Simulation summary

Ca3Mg2Cu2As4 (P-3m1) / r²SCAN+rVV10 / Debye mean of the sound speeds 3.63 km/s / highest sound speed in any direction 5.88 km/s / lowest sound speed in any direction 3.17 km/s / acoustic impedance of a polycrystal 23.3 MRayl / least lattice thermal conductivity at 300 K by Cahill's model 0.80 W/(m K)
Mg₃ZrHg₅ (I4mm, No. 107) / r²SCAN+rVV10 (remark: metallic, and in good metals electrons carry most of the heat) / Debye mean of the sound speeds 1.64 km/s / highest sound speed in any direction 3.28 km/s / lowest sound speed in any direction 1.07 km/s / acoustic impedance of a polycrystal 32.6 MRayl / least lattice thermal conductivity at 300 K by Cahill's model 0.43 W/(m K)
FePS (P2₁/c, No. 14) / r²SCAN / Debye mean of the sound speeds 5.82 km/s / highest sound speed in any direction 9.17 km/s / lowest sound speed in any direction 4.68 km/s / acoustic impedance of a polycrystal 41.8 MRayl / least lattice thermal conductivity at 300 K by Cahill's model 1.41 W/(m K)
BePdF₄ (I4̄, No. 82) / r²SCAN / Debye mean of the sound speeds 2.42 km/s / highest sound speed in any direction 5.42 km/s / lowest sound speed in any direction 1.70 km/s / acoustic impedance of a polycrystal 17.1 MRayl / least lattice thermal conductivity at 300 K by Cahill's model 0.84 W/(m K)
CsRbYF5 (C2221) / r²SCAN / Debye mean of the sound speeds 2.03 km/s / highest sound speed in any direction 4.28 km/s / lowest sound speed in any direction 1.66 km/s / acoustic impedance of a polycrystal 15.2 MRayl / least lattice thermal conductivity at 300 K by Cahill's model 0.53 W/(m K)
ScAlCO (P3m1, No. 156) / r²SCAN / Debye mean of the sound speeds 6.60 km/s / highest sound speed in any direction 10.74 km/s / lowest sound speed in any direction 5.25 km/s / acoustic impedance of a polycrystal 35.7 MRayl / least lattice thermal conductivity at 300 K by Cahill's model 1.56 W/(m K)
KScOF2 (P4/mmm) / r²SCAN / Debye mean of the sound speeds 4.72 km/s / highest sound speed in any direction 9.79 km/s / lowest sound speed in any direction 3.37 km/s / acoustic impedance of a polycrystal 24.3 MRayl / least lattice thermal conductivity at 300 K by Cahill's model 1.23 W/(m K)
Sr₄Re₇O₂₈Cl (P1, No. 1) / r²SCAN / Debye mean of the sound speeds 1.45 km/s / highest sound speed in any direction 3.16 km/s / lowest sound speed in any direction 0.83 km/s / acoustic impedance of a polycrystal 10.8 MRayl / least lattice thermal conductivity at 300 K by Cahill's model 0.38 W/(m K)